{"compound": "CaYPd6", "space_group": "P4/mmm", "system": "neutral yttrium antisite on the palladium site (next to 4 Ca and 8 Pd), 32-atom cell, from the pure elements", "method": "HSE06", "remark": "doubtful: it includes the strain energy of another functional's geometry", "E_form [eV]": -0.75}
{"compound": "MoSi2-type Ti2Pd", "space_group": "I4/mmm", "system": "W substituting for Ti, 1 in 18", "method": "PBEsol", "remark": "doubtful", "ΔE_sub [eV]": 1.25}
{"compound": "TiNb3CN3", "space_group": "R3m", "system": "(11-20) surface, 7.7 Å film", "method": "HSE03", "work function Φ [eV]": 3.49}
{"compound": "germanium diarsenide (GeAs2)", "system": "isolated sheet", "method": "HSE06", "lattice parameter a [angstrom]": 3.707, "cell parameter along the b axis [angstrom]": 10.72, "distance between the outermost atomic planes [angstrom]": 5.982}